Computed values

Sn2PbCd2S5 in C2/m by MS-PBEl → harmonic mean of the directional hole effective masses 0.277 m_e
BZrN2Cl in No. 119 by GGA-PBEsol → harmonic mean of the directional hole effective masses 1.056 m_e, Voigt–Reuss–Hill shear modulus 34.09 GPa, Young's modulus E in the Hill approximation 94.70 GPa, elastic stiffness constant C11 180.8 GPa, elastic stiffness constant C12 129.4 GPa